amorphous SiO2-GeO2-SrO (molar ratio 74:16:10)
functional: r2SCAN with HSE06's shift
remark: a learned potential made the glass
calculated Tauc band gap: 5.635 eV
real part of the refractive index at 633 nm: 1.534

amorphous Te42Ge36As22
functional: r2SCAN with HSE06's shift
remark: a learned potential made the glass; this method failed a lab check: Tauc gap, between like materials
calculated Tauc band gap: 0.503 eV